We ran vdW-DF-cx on cubic copper tantalum selenide (Cu$_3$TaSe$_4$) (No. 215) and found that its volume is 22 Å³/atom.